{"compound": "F4H4MgSrZn2", "space_group": "Cmmm", "method": "hybrid DFT (HSE06)", "mean distance from H to its 2 nearest neighbours [Å]": 1.805}
{"compound": "Be2F3H", "space_group": "C2", "method": "hybrid DFT (HSE06)", "mean distance from H to its 2 nearest neighbours [Å]": 1.444, "mean distance from F to its 2 nearest neighbours [Å]": 1.545}